Calculated properties

At the r2SCAN level, a neutral Ba vacancy (next to 3 S and 3 Se) in Ba4SSe3 in R-3m (32-atom cell, from the pure elements) shows a defect formation energy of 7.75 eV. According to PBEsol, a neutral Si-on-Pd antisite in ZrPdSi in Pnma (24-atom cell, from the pure elements) has a defect formation energy of 1.50 eV. According to r2SCAN, Cu3Ga4InY2 in P-4m2 has a lattice constant a of 4.106 Å and a lattice constant c of 10.62 Å. According to PBEsol, Mg4RhCu in I422 has an elastic constant C33 of 123.5 GPa, an elastic constant C44 of 37.44 GPa, a Poisson's ratio (Hill average) of 0.275, a longitudinal speed of sound in a polycrystal of 5.286 km/s, a transverse speed of sound in a polycrystal of 2.943 km/s and an elastic Debye temperature of 373.6 K. According to r2SCAN, the Fe4NiPt4(100) surface in I4/mmm (d_slab = 8.1 Å) has a density of states within about 0.2 eV of the Fermi level of 0.773 states/eV per atom, a spin polarisation near the Fermi level of -61.21 % and a largest spin moment on one atom of 3.156 μB. At the MS-PBEl level, the (001) surface of Sr2Au in Pnnm (11.2 Å film) (remark: doubtful: it includes the strain energy of another functional's geometry) shows a surface energy of 0.49 J/m². According to HSE06, the Ag5Al2(110) surface in I4/mmm (d_slab = 10.8 Å) has a density of states within about 0.2 eV of the Fermi level of 0.296 states/eV per atom. According to MACE-MPA-0 (machine-learned potential), Cu2LaNi in P-1 (remark: doubtful: it relaxed to a cell whose proportions differ from the given one's by over 8%; without LO-TO splitting) has a top optical phonon of 185 cm⁻¹. At the vdW-DF2 level, Sb substituting for Nb in fergusonite LaNbO4 in C2/c (1 in 4) (remark: doubtful: it includes the strain energy of another functional's geometry) shows a substitution energy of 6.80 eV. According to LDA, AlMoN3Zr in I4mm has a density of states within about 0.2 eV of the Fermi level of 0.438 states/eV per atom. According to N12, Ba4Nb2O9 in P6_3/m has an energy of formation of -2.87 eV per atom. At the PBEsol level, a neutral N-site vacancy (V_N) in NTaTi3 in Pm-3m (calculated in a cell of 40 atoms) shows a density of states within about 0.4 eV of the Fermi level of 0.742 states/eV per atom.